| Formula | Symmetry | System | Functional | Result | expt. |
|---|---|---|---|---|---|
| hexagonal zirconium titanium indium carbide (ZrTiInC) | P6$_3$mc | (10-11) facet | GGA-PBEsol | surface energy 2.0 J/m² | - |
| tetragonal As$_4$SiSnZn$_2$ | I-4 | - | HSE | calculated least direct gap 1.35 eV; calculated band gap with spin-orbit coupling 1.23 eV; density 5.09 g/cm³; energy above competing phases 7 meV/atom | - |
| hexagonal sodium tantalum sulfide (Na$_2$Ta$_3$S$_6$) | P-62m | - | r²SCAN | formation energy -1.4 eV per atom | - |
| MnB | I41/amd | (112) surface | r²SCAN | surface energy 2.4 J/m² | - |
| FeTlAlH6 | C2/m | - | HSE | calculated band gap 2.4 eV | - |
| rhombohedral B$_2$MgN$_2$ | R-3m | carriers: holes, per-atom: 0.05 | r²SCAN | superconducting temperature with 0.05 holes per atom in r2SCAN 3.6 K; superconducting temperature by anisotropic theory with 0.05 holes per atom in r2SCAN 3.8 K; electron-phonon coupling λ with 0.05 holes per atom in r2SCAN 0.41; logarithmic mean energy of the phonons that couple with 0.05 holes per atom in r2SCAN 66.4 meV | - |
| Ni4Be4P | R3m | - | GGA-PBEsol | density 5.87 g/cm³; states at Fermi level 0.38 per eV per atom | - |
| rhombohedral F$_{12}$Fe$_2$KLi$_2$Rb$_3$ | R3m | - | r²SCAN | density 3.86 g/cm³; energy above competing phases 6 meV/atom; cohesive energy 4.27 eV/atom | - |
| tetragonal copper indium sulfide (Cu$_3$InS$_4$) | I-42m | - | r2SCAN+rVV10 | net magnetic moment 0.0 μB per atom | - |
| cubic AlBaBiO$_6$Sr | F-43m | - | r²SCAN | formation energy -2.5 eV per atom | - |
| hexagonal AlAs$_2$GaSi$_2$ | P6$_3$mc | - | r2SCAN+rVV10 | bulk modulus 82 GPa | - |
| bixbyite In$_2$O$_3$ | Ia-3 | - | r2SCAN, of the electrons alone, at long wavelengths | birefringence 0.000; refractive index 2.078 | refractive index = 2.1 |